monoclinic Cu4S4Si [No. 14] / r2SCAN / E_f -0.42 eV per atom
AlB2-type B2Zr [No. 191] / PBEsol / E_f -1.08 eV per atom [measured: formation enthalpy = -322.59 kJ/mol (298 K)]
trigonal CsNb6Se8 [No. 147] / r2SCAN+rVV10 / E_f -1.11 eV per atom
Al2VO4(PO4) [P1] / PBEsol / E_f -2.65 eV per atom
orthorhombic Al3Hf4Pb [No. 25] / PBEsol / E_f -0.25 eV per atom
tetragonal Ca2H5Ir [No. 107] / r2SCAN / E_f -0.72 eV per atom
triclinic Al4Br4STe3 [No. 1] / r2SCAN+rVV10 / E_f -0.94 eV per atom
tetragonal BGeY [No. 109] / r2SCAN / E_f -0.54 eV per atom
orthorhombic Sb2Te2ThZr [No. 44] / r2SCAN+D4 / E_f -0.98 eV per atom
trigonal F6GeRb2 [No. 164] / HSE06 / E_f -2.87 eV per atom
tetragonal Au2Si2Th [No. 139] / r2SCAN+rVV10 / E_f -0.58 eV per atom
ClGa3Ge3Na4O12 sodalite / r2SCAN / E_f -2.01 eV per atom